Simulation summary

At the PET-MAD-S 1.6 (machine-learned potential) level, NbSiC2 (space group No. 156) shows a bulk modulus of 198 GPa.
At the PBE level, body-centered cubic Nb (at p = 6 GPa) shows a bulk modulus of 190 GPa. When Nb (Im-3m) at ambient pressure is measured, the bulk modulus is 170 GPa (polycrystal, 293 K).